Simulation summary

## K2AuP (space group #63), P-site vacancy, in the growth limit that most favours this defect
r2SCAN+rVV10 with HSE06 band edges results
formation energy at the VBM for charge state +1: -0.01 eV
formation energy at the VBM for charge state 0: 1.45 eV

## BaS3 (space group #113), substitutional P impurity at the S site, growth environment most conducive to this defect, lattice site 2c (0, 0.5, 0.21)
r2SCAN+rVV10 with HSE06 band edges results
formation energy at the VBM for charge state +1: 1.41 eV
formation energy at the VBM for charge state 0: 2.03 eV
formation energy at the VBM for charge state -1: 3.08 eV

## chromatite (CaCrO4), substitutional Cl impurity at the O site, in the growth limit that most favours this defect
r2SCAN with HSE06 band edges results
formation energy at the VBM for charge state +1: -0.23 eV
formation energy at the VBM for charge state 0: 2.07 eV
formation energy at the VBM for charge state -1: 6.03 eV

## Al2GeSe (space group #122), antisite Se on the Ge sublattice, in the growth limit that most favours this defect
r2SCAN with HSE06 band edges results
remark: further charges may be stable
formation energy at the VBM for charge state +2: -0.74 eV
formation energy at the VBM for charge state 0: 1.79 eV

## ZrO2 (space group #137), Li interstitial, in the growth limit that most favours this defect
r2SCAN with HSE06 band edges results
remark: further charges may be stable
formation energy at the VBM for charge state +1: -3.12 eV
formation energy at the VBM for charge state 0: 2.36 eV

## Sn(SO3)2 (space group #14), substitutional Cl impurity at the O site, at (0.09, 0.08, 0.75), Wyckoff 4e, for the growth condition that minimizes the defect's E_f
r2SCAN with HSE06 band edges results
formation energy at the VBM for charge state +1: -0.35 eV
formation energy at the VBM for charge state 0: 1.77 eV
formation energy at the VBM for charge state -1: 5.33 eV

## InBr3 (space group R-3), interstitial Cu, in the growth that favours it most
r2SCAN+rVV10 with HSE06 band edges results
remark: further charges may be stable
formation energy at the VBM for charge state +3: -2.20 eV
formation energy at the VBM for charge state +2: -2.60 eV
formation energy at the VBM for charge state +1: -1.69 eV
formation energy at the VBM for charge state -1: 5.24 eV

## perovskite LaTmO3, La-site vacancy, in the growth limit that most favours this defect
r2SCAN with HSE06 band edges results
formation energy at the VBM for charge state +3: 2.89 eV
formation energy at the VBM for charge state +1: 3.46 eV
formation energy at the VBM for charge state 0: 5.39 eV
formation energy at the VBM for charge state -1: 5.93 eV
formation energy at the VBM for charge state -2: 7.25 eV
formation energy at the VBM for charge state -3: 8.78 eV